Calculated properties

formula, symmetry, functional, result
SrGa2, I41/amd, DFT-PBE, ΔH_f -0.47 eV/atom
TiMoSeS, P3m1, DFT-PBE, DOS within ~0.4 eV of E_F 0.756 states/eV per atom; Voigt–Reuss–Hill shear modulus 89.30 GPa; VRH-averaged elastic modulus E 223.4 GPa; elastic constant C11 219.1 GPa; elastic constant C12 90.06 GPa; elastic constant C13 111.9 GPa